formula & space group & method & computed band gap [eV] \\
\hline
Al$_2$Ga$_2$SSe$_5$ & P-3m1, no. 164 & BEEF-vdW & 0.0 \\